First-principles data

HfO₂ on InGa₃Zn₂O₈ (both amorphous), In atom (bonded to 7 O at 2.14 to 2.50 Å; 3.0 Å from the defect's centre; 1.7 Å into the amorphous InGa3Zn2O8 from the interface) at a Ga vacancy with added 3 H (charge 0; 2.5 Å into the amorphous InGa3Zn2O8 from the interface) in a stack by HSE06 (remark: one small model of the interface) → intrinsic-atomic-orbital (IAO) charge of In (ground state) 1.19 e
Al₂O₃ on InGaZnO₄ (both amorphous), added In atom (bonded to 4 O at 2.00 to 2.20 Å; 1.4 Å into the amorphous Al2O3 from the interface) at In on Al's site (charge 0; 1.4 Å into the amorphous Al2O3 from the interface) in a stack by HSE06 (remark: one small model of the interface; includes a wider rearrangement of the stack; atoms move off their sites) → intrinsic-atomic-orbital (IAO) charge of In (ground state) 1.35 e
Al₂O₃ on InP(001) (In-term.), In atom (bonded to 1 O at 2.16 Å and 2 P at 2.60 to 2.68 Å; 0.0 Å from the defect's centre; 0.4 Å into the InP from the interface) at an In dangling bond (backed by two P and one O) (charge 0; spin moment 1 μB; 0.4 Å into the InP from the interface) in a stack by HSE06 (remark: one small model of the interface) → intrinsic-atomic-orbital (IAO) charge of In (ground state) 0.51 e